{"compound": "LaAg₂Cs₃F₉", "space_group": "P3̄m1", "method": "r2SCAN", "electron occupation of the 5p subshell per cesium atom": 5.9, "barycentre of the filled part of the Cs 5p band referenced to the Fermi energy [eV]": -7.42, "electron occupation of the 4d subshell per silver atom": 9.6, "barycentre of the filled part of the Ag 4d band referenced to the Fermi energy [eV]": -2.21, "electron occupation of the 5d subshell per lanthanum atom": 1.0, "barycentre of the filled part of the La 5d band referenced to the Fermi energy [eV]": -4.68}
{"compound": "CuPtSr", "space_group": "Imma", "method": "r2SCAN", "electron occupation of the 5d subshell per platinum atom": 9.3, "barycentre of the filled part of the Pt 5d band referenced to the Fermi energy [eV]": -3.27, "electron occupation of the 3d subshell per copper atom": 9.8, "barycentre of the filled part of the Cu 3d band referenced to the Fermi energy [eV]": -3.01}
{"compound": "K8OI3Cl3", "space_group": "R-3m", "method": "r2SCAN+rVV10", "electron occupation of the 3p subshell per chlorine atom": 5.8, "band center ε_3p − E_VBM of occupied Cl states [eV]": -3.48}
{"compound": "HfBaF₆", "space_group": "Cmme", "method": "r2SCAN", "electron occupation of the 5p subshell per barium atom": 5.9, "band center ε_5p − E_VBM of occupied Ba states [eV]": -8.23, "electron occupation of the 5d subshell per hafnium atom": 1.4, "band center ε_5d − E_VBM of occupied Hf states [eV]": -2.59, "electron occupation of the 2p subshell per fluorine atom": 5.6, "band center ε_2p − E_VBM of occupied F states [eV]": -1.37}
{"compound": "Au5In4Sn", "space_group": "I4/m", "method": "r2SCAN", "electron occupation of the 5d subshell per gold atom": 9.6, "barycentre of the filled part of the Au 5d band referenced to the Fermi energy [eV]": -4.73, "electron occupation of the 5s subshell per indium atom": 1.5, "barycentre of the filled part of the In 5s band referenced to the Fermi energy [eV]": -5.07, "electron occupation of the 5p subshell per indium atom": 1.8, "barycentre of the filled part of the In 5p band referenced to the Fermi energy [eV]": -3.72}
{"compound": "AgMg2GaTe4", "space_group": "I-42m", "method": "r2SCAN+rVV10", "electron occupation of the 4d subshell per silver atom": 9.9, "band center ε_4d − E_VBM of occupied Ag states [eV]": -3.34, "electron occupation of the 4s subshell per gallium atom": 1.1, "band center ε_4s − E_VBM of occupied Ga states [eV]": -6.99, "electron occupation of the 4p subshell per gallium atom": 1.9, "electron occupation of the 5s subshell per tellurium atom": 1.8}
{"compound": "OsNaKCl₆", "space_group": "P312", "method": "r2SCAN+rVV10", "electron occupation of the 3p subshell per potassium atom": 6.0, "band center ε_3p − E_VBM of occupied K states [eV]": -12.96, "electron occupation of the 5d subshell per osmium atom": 6.0, "band center ε_5d − E_VBM of occupied Os states [eV]": -3.56, "electron occupation of the 3p subshell per chlorine atom": 5.5, "band center ε_3p − E_VBM of occupied Cl states [eV]": -3.22}
{"compound": "Pd₂Ba₃As₃", "space_group": "Cmcm", "method": "r2SCAN+rVV10", "electron occupation of the 4p subshell per arsenic atom": 4.3, "barycentre of the filled part of the As 4p band referenced to the Fermi energy [eV]": -2.29}
{"compound": "Ba2GaAsTe5", "space_group": "Cmc21", "method": "r2SCAN+rVV10", "electron occupation of the 4s subshell per arsenic atom": 1.9, "band center ε_4s − E_VBM of occupied As states [eV]": -10.21, "electron occupation of the 4p subshell per arsenic atom": 2.9, "band center ε_4p − E_VBM of occupied As states [eV]": -3.62, "electron occupation of the 5s subshell per tellurium atom": 1.8, "band center ε_5s − E_VBM of occupied Te states [eV]": -10.28}
{"compound": "V₂CuBaNa₂O₈", "space_group": "C2/c", "method": "r2SCAN+U", "electron occupation of the 5p subshell per barium atom": 5.9, "band center ε_5p − E_VBM of occupied Ba states [eV]": -10.12, "electron occupation of the 3d subshell per copper atom": 9.1, "band center ε_3d − E_VBM of occupied Cu states [eV]": -3.08, "electron occupation of the 3d subshell per vanadium atom": 3.0, "band center ε_3d − E_VBM of occupied V states [eV]": -2.97}
{"compound": "In₂Pd₂Y", "space_group": "P2₁/m", "method": "r2SCAN", "electron occupation of the 4d subshell per yttrium atom": 1.9, "barycentre of the filled part of the Y 4d band referenced to the Fermi energy [eV]": -2.53, "electron occupation of the 4d subshell per palladium atom": 9.3, "barycentre of the filled part of the Pd 4d band referenced to the Fermi energy [eV]": -3.22, "electron occupation of the 5s subshell per indium atom": 1.1, "barycentre of the filled part of the In 5s band referenced to the Fermi energy [eV]": -5.90}
{"compound": "Mn₃Fe₃P₄O₁₆", "space_group": "P2₁", "method": "r2SCAN+U", "electron occupation of the 3d subshell per manganese atom": 5.2, "band center ε_3d − E_VBM of occupied Mn states [eV]": -2.57, "electron occupation of the 3d subshell per iron atom": 6.2, "band center ε_3d − E_VBM of occupied Fe states [eV]": -3.22, "electron occupation of the 3p subshell per phosphorus atom": 1.0, "band center ε_3p − E_VBM of occupied P states [eV]": -6.59}
{"compound": "Sc2HfCu4Si4", "space_group": "Immm", "method": "r2SCAN", "electron occupation of the 3p subshell per silicon atom": 3.4, "barycentre of the filled part of the Si 3p band referenced to the Fermi energy [eV]": -3.77}
{"compound": "Ti₆SiSb₂", "space_group": "P6̄2m", "method": "r2SCAN", "electron occupation of the 3d subshell per titanium atom": 3.0, "barycentre of the filled part of the Ti 3d band referenced to the Fermi energy [eV]": -1.74, "electron occupation of the 3p subshell per silicon atom": 3.2, "barycentre of the filled part of the Si 3p band referenced to the Fermi energy [eV]": -3.34, "electron occupation of the 5s subshell per antimony atom": 1.5, "barycentre of the filled part of the Sb 5s band referenced to the Fermi energy [eV]": -10.67}
{"compound": "CuTi₅Sb₂", "space_group": "I4/mcm", "method": "r2SCAN", "electron occupation of the 5p subshell per antimony atom": 3.8, "barycentre of the filled part of the Sb 5p band referenced to the Fermi energy [eV]": -3.81}
{"compound": "Ga₇Ag₄Cu", "space_group": "P3̄m1", "method": "r2SCAN", "electron occupation of the 3d subshell per copper atom": 9.7, "barycentre of the filled part of the Cu 3d band referenced to the Fermi energy [eV]": -3.28, "electron occupation of the 4d subshell per silver atom": 9.8, "barycentre of the filled part of the Ag 4d band referenced to the Fermi energy [eV]": -5.38, "electron occupation of the 4s subshell per gallium atom": 1.3, "barycentre of the filled part of the Ga 4s band referenced to the Fermi energy [eV]": -5.91}